| Crystal | Space group | System | Theory | Remark | Result |
|---|---|---|---|---|---|
| zinc-blende GaAs | F-43m | Mg on Ga's site next to interstitial H, charge 0, Cs symmetry, local vibrational mode: the highest of 5, mainly a stretch of As-H | r2SCAN | the cell may be too small | fraction of the mode's kinetic energy localized on the defect's H atom 0.99; angle between ⟨111⟩ and the displacement of the defect H atom 10 ° |
| zinc-blende indium phosphide | - | vacancy on the P sublattice neighboring C incorporated on the P sublattice (VP–CP), charge 0, C1 symmetry, local vibrational mode: the 3rd highest of 3, mainly a stretch of In-C | r2SCAN | - | fraction of the mode's kinetic energy localized on the defect's C atom 0.95; normalized kinetic energy distribution (KED) weight in the mode for a neighboring In atom 2.27 Å away from the defect's C 0.03; angle between ⟨111⟩ and the displacement of the defect C atom 13 ° |
| zinc-blende ZnSe | F-43m | Al on Zn's site next to a vacancy of Zn, charge -1, Cs symmetry, local vibrational mode: the highest of 3, mainly a stretch of Se-Al | r2SCAN | - | fraction of the mode's kinetic energy localized on the defect's Al atom 0.83; kinetic energy fraction of the mode localized on a Se neighbor at 2.36 Å from the defect Al 0.13; angle between ⟨111⟩ and the displacement of the defect Al atom 8 ° |
| rhombohedral lanthanum aluminate | - | H at an interstitial site neighboring F incorporated on the O sublattice (H(i)–F(O)), charge 0, C1 symmetry, local vibrational mode: the 2nd highest of 3 | r2SCAN | - | fraction of the mode's kinetic energy localized on the defect's H atom 0.97; angle between the c axis and the displacement of the defect H atom 72 ° |